Simulation summary

With rev-vdW-DF2, we obtain for an ordered monolayer of the thiol C6H5F9S (R-SH → RS* + ½ H2, R = 1H,1H,2H,2H-perfluorohexyl) on bare Au(111) (2.29 molecules per nm², 1 per cell) (remark: without the metal adatoms that real thiolates bind; without the herringbone reconstruction) a number of gauche bonds in the tails of 0 per cell, a mean number of bonds to the surface of 2 per molecule and a mean bond length from the molecule's S to the surface's Au of 2.47 Å.